Computed values

formula & symmetry & functional & electron effective mass [m_e] \\
\hline
rhombohedral AlCdInO$_4$ & R3m, no. 160 & DFT (r2SCAN) & 0.26 \\
BeAg2I3Br & Cm & GFN1-xTB (tight binding) & 0.38 \\
rhombohedral Bi$_3$InS$_6$ & R3m, no. 160 & rVV10 & 0.21 \\
orthorhombic Cs$_2$S$_2$Se & Cmc2$_1$, no. 36 & N12 & 0.64 \\